Calculated properties

compound; symmetry; system; functional; change in total cell magnetisation on addition of one helium atom [μB]
V5C2; No. 15; He_i; r²SCAN; 0.00
InZr4N3; No. 194; He_i; r²SCAN; 0.00
pyrite-type NiP2; -; He_i; r²SCAN; 0.00
CsCl-type RhZn; -; He_i; r²SCAN; 0.00
Mg5Ag3; No. 140; He_i; r²SCAN; 0.00
Nb2O3; No. 15; He_i; r²SCAN; 0.00
ZrNb5C6; No. 12; He_i; LDA; 0.00
rock salt SnAs; No. 225; He_i; r²SCAN; 0.00
NbRhP; No. 62; He_i; r²SCAN; 0.00
PdRhO2; No. 166; He_i; r²SCAN; 0.00
MoNiP2; No. 194; He_i; r²SCAN; 0.00
SrAuO2; No. 12; He_i; r²SCAN; 0.00
Mg5NbRh6; No. 65; He_i; r²SCAN; 0.00
Nb13Rh3; Amm2; interstitial He; r²SCAN; 0.00
SrZnO2; No. 62; He_i; r²SCAN; 0.00
NiRu3As6P2; No. 10; He_i; r²SCAN; 0.00
Hf2ZrAlN; No. 63; He_i; r²SCAN; 0.00
SrO3; No. 41; He_i; r²SCAN; 0.00
ScHf3N2; No. 164; He_i; r²SCAN; 0.00